Computed values

[rev-vdW-DF2] 6L WS₂ with AbA-BcB-CaC-AbA-BcB-AbA stacking, atomic planes listed from the bottom, A/B/C for anions and a/b/c for cations (remark: not checked against measurements): separation of the closest atomic planes of layers 1 and 2 (numbered bottom to top) = 3.051 Å, separation of the closest atomic planes of layers 2 and 3 (numbered bottom to top) = 3.051 Å, separation of the closest atomic planes of layers 3 and 4 (numbered bottom to top) = 3.051 Å, separation of the closest atomic planes of layers 4 and 5 (numbered bottom to top) = 3.050 Å, separation of the closest atomic planes of layers 5 and 6 (numbered bottom to top) = 3.051 Å
[rev-vdW-DF2] 6-layer stack of BN in Ab Bc Ca Ab Ca Bc stacking, atomic planes listed from the bottom, A/B/C for anions and a/b/c for cations (remark: not checked against measurements): separation of the closest atomic planes of layers 1 and 2 (numbered bottom to top) = 3.272 Å, separation of the closest atomic planes of layers 2 and 3 (numbered bottom to top) = 3.261 Å, separation of the closest atomic planes of layers 3 and 4 (numbered bottom to top) = 3.260 Å, separation of the closest atomic planes of layers 4 and 5 (numbered bottom to top) = 3.261 Å, separation of the closest atomic planes of layers 5 and 6 (numbered bottom to top) = 3.272 Å
[optB86b-vdW] MoSe₂, 5 layers, AbA/CaC/BcB/CaC/AbA stacking, atomic planes listed from the bottom, A/B/C for anions and a/b/c for cations (remark: not checked against measurements; sensitive to the choice of valence shells): separation of the closest atomic planes of layers 1 and 2 (numbered bottom to top) = 3.167 Å, separation of the closest atomic planes of layers 2 and 3 (numbered bottom to top) = 3.169 Å, separation of the closest atomic planes of layers 3 and 4 (numbered bottom to top) = 3.169 Å, separation of the closest atomic planes of layers 4 and 5 (numbered bottom to top) = 3.167 Å
[r2SCAN+rVV10] 5-layer stack of InSe in AbbA BccB AbbA BccB CaaC stacking, atomic planes listed from the bottom, A/B/C for anions and a/b/c for cations: separation of the closest atomic planes of layers 1 and 2 (numbered bottom to top) = 3.119 Å, separation of the closest atomic planes of layers 2 and 3 (numbered bottom to top) = 3.115 Å, separation of the closest atomic planes of layers 3 and 4 (numbered bottom to top) = 3.114 Å, separation of the closest atomic planes of layers 4 and 5 (numbered bottom to top) = 3.118 Å